First-principles data

Task: estimate the RPBE result for a (301) slab of CoNi₈ (I4/mmm).
Answer: DFT (RPBE) adsorption energy for N* 0.07 eV

Q: What does r2SCAN give for SmZnGa (P6₃/mmc)?
A: The enthalpy of formation is -0.65 eV/atom.